DFT results

1. vacuum-separated ZrO2 (100) slab containing 6 cation layers and constructed from the monoclinic structure (space group P21/c), adsorbate density 3 H2O/28 Å² on each face: HSE06 on r²SCAN+rVV10 geometries (remark: not checked against measurements; some molecules are loosely bound and turn easily; sensitive to the arrangement of H; the k-mesh can miss a band edge) E_vac − E_VBM averaged over both surfaces 7.34 eV, depth of the conduction band minimum below the vacuum level, averaged over both faces 1.95 eV, theoretical band-gap energy (counting any surface states) 5.39 eV